DFT results

Calculations on CrFeSiV [F$\bar{4}$3m, No. 216] with DFT-PBEsol yield a Debye characteristic temperature from elastic data of 629.5 K.
Calculations on the Rh$_8$Ti(110) surface [I4/mmm, No. 139] (slab thickness = 5.7 Å) with N12 yield a density of states within about 0.2 eV of the Fermi energy of 1.511 states/eV per atom.
Calculations on the GaNiTa(100) surface [I4mm, No. 107] (slab thickness = 11.4 Å) with DFT-PBEsol yield a work function φ of 4.2 eV.
Calculations on Sr2SiGeF2 [Cm] with DFT-PBEsol yield a hole eff. mass (directional harmonic avg.) of 1.039 m_0 and an excess enthalpy over a mechanical mixture of R$\bar{3}$m SrGeF and R$\bar{3}$m SrSiF of 5.585 meV per atom.
With DFT-HSE06, we obtain for the LaNb$_2$O$_6$(110) surface [C2/m, No. 12] (slab thickness = 7.3 Å) (remark: doubtful: it includes the strain energy of another functional's geometry) a surface energy per unit area of 0.6 J/m2.
With DFT-r2SCAN, we obtain for the Br$_3$NiRb(11$\bar{2}$0) surface [P6$_3$/mmc, No. 194] (slab thickness = 7.2 Å) (remark: not the ground state) a VBM depth below vacuum of 6.1 eV.
Calculations on the NiRh$_4$(101) surface [I4/m, No. 87] (slab thickness = 9.4 Å) with DFT-PBEsol yield a density of states within about 0.2 eV of the Fermi energy of 1.662 states/eV per atom.
With DFT-r2SCAN, we obtain for Cd$_2$HgTe$_6$Zn$_3$ [P31m, No. 157] an atomic volume of 32 Å^3/atom.
With r²SCAN+D3(BJ), we obtain for a neutral antimony-on-phosphorus antisite (SbP) in AsP$_2$Sb$_3$Sc$_6$ [C2/m, No. 12] (supercell of 36 atoms) a density of states within about 0.4 eV of the Fermi energy of 0.189 states/eV per atom.
With DFT-PBEsol, we obtain for iodine replacing chlorine (ICl) in CClO$_2$Pb [C2/m, No. 12] (1 of 8 replaced) a ΔE$_{sub}$ of 0.9 eV.
Calculations on MgRu$_2$V [P4/mmm, No. 123] with PET-MAD-S 1.6 (machine-learned potential) (remark: without LO-TO splitting) yield a top zone-centre optical mode of 345 1/cm.
Calculations on yttrium replacing iridium (YIr) in rutile IrO$_2$ (1 of 8 replaced) with rSCAN (remark: doubtful: it includes the strain energy of another functional's geometry) yield a ΔE$_{sub}$ of -5.8 eV.
Calculations on a sheet of ZrVTe4 [P2/m] (1 layer) with DFT (LDA) yield a calculated VBM–CBM gap of 0.0 eV.
Calculations on a neutral iridium-on-nickel antisite (IrNi) in Ir$_9$NiW$_2$ [P4/mmm, No. 123] (supercell of 48 atoms) with DFT-r2SCAN yield a density of states within about 0.4 eV of the Fermi energy of 0.690 states/eV per atom.
Calculations on niobium replacing vanadium (Nb$_{V}$) in L10 IrV [P4/mmm, No. 123] (1 of 16 replaced) with BEEF-vdW yield a density of states within about 0.4 eV of the Fermi energy of 1.101 states/eV per atom.
Calculations on the Cu$_3$Zr(0001) surface [P6$_3$/mmc, No. 194] (slab thickness = 4.2 Å) with DFT-r2SCAN yield a mean nearest-neighbour distance of 2.568 Å, an extent of the slab's atomic coordinates along the surface normal of 2.057 Å and a minimum interatomic distance of 2.542 Å.